Computed values

Q: What does r2SCAN give for a Zn atom (bonded to 5 O; to 4 O without the defect; 2.49 Å from the defect) at interstitial H (charge -1; as a hydroxyl; nearest metals Ga at 2.4 Å, Zn at 2.5 Å, Ga at 2.6 Å, Zn at 2.6 Å and Zn at 3.0 Å) in low-density a-InGaZnO4 (ρ = 5.24 g/cm³) (remark: such values missed their lab check; a learned potential made the glass; metals trap two of the electrons, and in HSE06 such forms are almost never as stable as charge +1; includes a lasting rearrangement of the glass)?
A: The nuclear quadrupole coupling constant C_Q of ⁶⁷Zn is 23.0 MHz and the asymmetry parameter η of the electric field gradient tensor is 0.19.